| compound | space group | theory | remark | result | experiment |
|---|---|---|---|---|---|
| cubic KMgF₃(100)/cubic ZnSe(100) stack | - | r²SCAN+rVV10 | - | work of separation 0.645 J/m²; shortest distance across 2.06 Å; interface dipole -0.409 eV | - |
| ZnSbP | P4₁ | r²SCAN | - | net moment 0.0 μB/atom | - |
| cubic HfRu(110)/cubic CdF₂(111) stack, fit 2 | - | r²SCAN+rVV10 | this method failed a lab check: work of separation | work of separation 2.12 J/m² | - |
| HfTiReAl | F4̄3m | r²SCAN | - | volume 17 Å³/atom | - |
| Fm-3m Cu(111) on R3c LiTaO3(11-20) | - | r²SCAN+rVV10 | - | shortest distance across 1.95 Å; interface dipole 0.788 eV | - |
| Ti₃P | Cmcm | PBEsol | - | density 4.82 g/cm³; energy above competing phases 35 meV/atom; states at Fermi level 0.90 per eV per atom | Ti3P (P42/n): density 4.64 g/cm³ (X-ray) |
| SiGe(001)/ZrN interface | - | r²SCAN | - | interface energy 1.59 J/m² | - |
| LaAlO₃/BiAlO₃, strained to LSAT (001) | - | a dielectric-dependent hybrid+SOC | - | hole barrier from the first layer into the second -0.526 eV; calculated first layer's gap 5.45 eV; calculated second layer's gap 2.88 eV | - |